Crystal; Symmetry; System; Method; Remark; Substitutional energy [eV]
alpha-gallium oxide; -; substitutional W on the Ga site (WGa), 1 in 16; r²SCAN+rVV10; doubtful: it includes the strain energy of another functional's geometry; 3.1
B2OsPu; Pnma, No. 62; substitutional Ta on the Pu site (TaPu), 1 in 8; r2SCAN meta-GGA; doubtful: it includes the strain energy of another functional's geometry; 0.9